First-principles data

Crystal	Space group	Case	Functional	Remark	Result
monoclinic HfO2	P21/c	Cr on Hf's site, charge -2, spin 2, about C1 symmetry, nucleus: O with 3 Hf at 2.06 to 2.15 Å, 2.71 Å from the atom with the most spin	PBEsol on HSE06 geometries	-	isotropic ¹⁷O hyperfine coupling a -5.62 MHz; axial ¹⁷O hyperfine coupling b (A∥ = a + 2b) -0.76 MHz; net spin on the atom (in its Voronoi cell) 0.028 electrons
alpha-quartz silicon(IV) oxide	-	(Zr_Si–O_i) defect complex, charge +2, spin 1, about C1 symmetry, nucleus: O with 1 O at 1.22 Å, part of the defect and with the most spin	DD-PBE0 on HSE06 geometries	-	isotropic ¹⁷O hyperfine coupling a -57.0 MHz; axial ¹⁷O hyperfine coupling b (A∥ = a + 2b) 58.6 MHz; quadrupole coupling eQVzz/h of ¹⁷O -7.58 MHz; net spin on the atom (in its Voronoi cell) 1.215 electrons
sapphire (aluminum(III) oxide)	-	(C_Al–V_Al) defect complex, charge +2, spin 2, about C1 symmetry, nucleus: O with 3 Al at 1.89 to 1.98 Å, with the most spin, mean of 2 alike	PBEsol on HSE06 geometries	the ground state is unsure	isotropic ¹⁷O hyperfine coupling a -6.50 MHz; axial ¹⁷O hyperfine coupling b (A∥ = a + 2b) -22.0 MHz; quadrupole coupling eQVzz/h of ¹⁷O -7.91 MHz; net spin on the atom (in its Voronoi cell) 0.593 electrons